| Crystal | System | Method | Remark | Result |
|---|---|---|---|---|
| clean (0001) surface of ruthenium | reaction HfCl4 → HfCl3* + Cl* at a full inhibitor layer of trimethylamine (bound by NMe3 → C3H8N* + ½ H2; 3.2 per nm²), in-plane cell area 1.57 nm² | rev-vdW-DF2//r2SCAN+rVV10 | not checked against measurements; the inhibitors move aside, over an unknown barrier | reaction energy (from the separated reactants to the adsorbed products) -1.57 eV |
| reaction Mo((CH3)3CN)2(N(CH3)2)2* → Mo((CH3)3CN)(N(CH3)2)2* + (CH3)3CN* on Mo(321) | - | rev-vdW-DF2 | this method puts whole depositions too far uphill | reaction energy (each species adsorbed separately) -2.11 eV |
| amorphous Si3N4 with 4.3×10¹⁴ cm⁻² NH2 and 4.3×10¹⁴ cm⁻² NH | reaction N-H* + AlHMe2 → N-AlMe2* + H2 (AlHMe2 = hydridodimethylaluminium), in-plane cell area 1.16 nm² | HSE06-D3(BJ)//r2SCAN+rVV10 | not checked against measurements; its edge-sharing tetrahedra may be unusually reactive; one patch of a glass that a learned potential made; the gaseous product is hardly bound there; the slab has a lower form | reaction energy (from the separated reactants to the adsorbed products) -1.29 eV |
| amorphous SiO2 with 4.1 OH/nm² | reaction O-[C3H9Si]* + HfCp2Cl2 → O-Hf(C5H5)2Cl* + [C3H9Si]Cl (HfCp2Cl2 = dichlorobis(cyclopentadienyl)hafnium) at a full inhibitor layer of (dimethylamino)trimethylsilane (bound by SiMe3(NMe2) + H* → SiC3H9* + C2H7N; 2.8 per nm²), less one molecule per cell,, in-plane cell area 1.45 nm² | HSE06-D3(BJ)//r2SCAN+rVV10 | not checked against measurements; one patch of a glass that a learned potential made; the slab has a lower form | reaction energy (from the separated reactants to the adsorbed products) 0.89 eV; reaction energy (from the separated reactants to the separated products) -0.19 eV |
| the reaction Ir(EtCp)* + O* → Ir* + cyclo[C(CH2CH3)(O)CHCHCHCH]* on Ir(211) | - | r2SCAN+rVV10//rev-vdW-DF2 | this method puts whole depositions too far uphill | reaction energy (each species adsorbed separately) 1.06 eV |
| Si0.5Ge0.5(100) (2×1) reconstruction with one F on each atom of the dimers | etch step F(g) → F (on the site's own Ge), with none of the surface's bonds parted (the first reaction of F• near the Ge-Ge back bond of (*Ge)2GeF2; once the site has reacted with 1 F2), 1.22 nm² slab cell | HSE06-D3(BJ)//r2SCAN+rVV10 | not checked against measurements; its electronic state is in doubt; one random arrangement of the alloy | reaction energy (from the separated reactants to the product) -2.62 eV |
| decomposition of surface-bound SiCl2 to surface-bound SiCl and chlorine adatom on Cu(111) | - | optB88-vdW//rev-vdW-DF2 | not checked against measurements | reaction energy (each species adsorbed separately) -0.01 eV |
| the reaction Al(CH3)3Cl* + RuCl(CO)3* → Ru(CH3)Cl(CO)3* + Al(CH3)2Cl* on Al-terminated RuAl(100) | - | r2SCAN+rVV10//rev-vdW-DF2 | this method puts whole depositions too far uphill; an adsorbate has partly split | reaction energy (each species adsorbed separately) 0.80 eV |
| cleavage of surface-bound acetylacetonate into adsorbed CH3C(O)CHC(CH2)O and one hydrogen adatom on the (211) face of Rh | acac: acetylacetonate | RPBE//rev-vdW-DF2 | not checked against measurements | reaction energy (each species adsorbed separately) 0.04 eV |
| dissociation step *Al(CH3)F → *AlF + *CH3 on the (110) facet of NiAl terminated by both Al and Ni | - | RPBE//rev-vdW-DF2 | this method puts whole depositions too far uphill | reaction energy (each species adsorbed separately) 0.88 eV |
| the reaction H2* → 2 H* on Si-terminated hexagonal MoSi2(10-11) | - | rev-vdW-DF2 | not checked against measurements | reaction energy (each species adsorbed separately) -0.83 eV |
| conversion of adsorbed Mo(NH2)(OH) to adsorbed Mo(H2O)(NH) on Mo/N-terminated β-Mo2N(001) | - | rev-vdW-DF2 | this method puts whole depositions too far uphill; the program warned about an electronic state | reaction energy (each species adsorbed separately) 1.52 eV |
| the reaction CH3O* → CH3* + O* on Ni/Si-terminated NiSi(111) | - | RPBE//rev-vdW-DF2 | not checked against measurements | reaction energy (each species adsorbed separately) -1.27 eV |
| clean TiN (100) facet | reaction Mo(PhEt)2 → C16H19Mo* + H* (by C-H scission, on the surface's metal atoms; Mo(PhEt)2 = bis(ethylbenzene)molybdenum) at a full inhibitor layer of trimethoxy(propyl)silane (bound by Si(nPr)(OMe)3 → SiC5H13O2* + CH3O*; 1.7 per nm²), in-plane cell area 1.78 nm² | rev-vdW-DF2//r2SCAN+rVV10 | not checked against measurements | reaction energy (from the separated reactants to the adsorbed products) 0.91 eV |
| clean (110) surface of tungsten | reaction [C2H5O]* + HfCp2Me2 → Me* + [C2H5O]Hf(C5H5)2Me (HfCp2Me2 = bis(cyclopentadienyl)dimethylhafnium) at a full inhibitor layer of ethanol (bound by EtOH → C2H5O* + ½ H2; 6.7 per nm²), less one molecule per cell,, in-plane cell area 1.48 nm² | r2SCAN+rVV10 | not checked against measurements; the reference layer relaxed to a lower form; the separated products may be too high | reaction energy (from the separated reactants to the separated products) 0.04 eV |
| Si(100)-(2×1):OH,H with one OH and one H per dimer and the OH groups aligned along one side of the row | reaction O-H* + O-SiH2Cl* → (O)2SiH2* + HCl (later ligand exchange; following O-H* + SiH2Cl2 → O-SiH2Cl* + HCl; the grafted Si is bonded to one O of the surface), in-plane supercell area 1.18 nm² | RPBE//r2SCAN+rVV10 | not checked against measurements | reaction energy (to the separated products) 0.23 eV; reaction energy (to the adsorbed products, before desorption) 0.41 eV; desorption energy of the gaseous product -0.18 eV |